Calculated properties

formula; system; theory; remark; result
B_Si at the TiC(111)/4H-SiC(0001) interface; impurity sheet density 3.05×10¹⁴ cm⁻²; HSE06 hybrid DFT; "a lone dopant may differ; an idealized interface; the same calculation in r2SCAN failed its lab check on Si and Ge"; shift of the electron barrier (doped less clean) -0.17 eV
film of Ga2AsP(100) [zincblende (110)] on Si3Ge(112) [diamond structure (110)], lattice match 2; -; HSE06 hybrid DFT; not checked against measurements; "valence offset (film less substrate) -0.32 eV; conduction offset (film less substrate) 0.60 eV"
PtAl(100)/ZnWO4(010) interface; -; r2SCAN+rVV10 with HSE06 band edges; this method failed a lab check: a barrier's change between two metals on one substrate; "electron barrier 0.34 eV; hole barrier 4.01 eV"
AuGa on a SiO2 substrate; -; r2SCAN with HSE06 band edges; "a learned potential made the glass; doubtful"; hole barrier 4.889 eV
largely disordered AlSr on a HfO2 substrate, with 7 O/nm² at the interface; -; r2SCAN meta-GGA; a learned potential made the glass; work function of the parted electrode 3.167 eV
film of InGaAs2(100) [zincblende (110)] on SnSe(100) (Pnma); -; r2SCAN+rVV10 with HSE06 band edges; -; "valence offset (film less substrate) 0.33 eV; conduction offset (film less substrate) -0.10 eV"
NiSi/β-Ga2O3(010) metal-semiconductor junction; -; r2SCAN with HSE06 band edges; this method failed its lab check; "electron barrier 0.55 eV; hole barrier 3.64 eV"
AgBr(100) covered by cubic LaAlO3(110); -; r2SCAN+rVV10; -; "work of separation 0.63 J/m²; shortest distance across 2.25 Å; interface dipole -0.37 eV"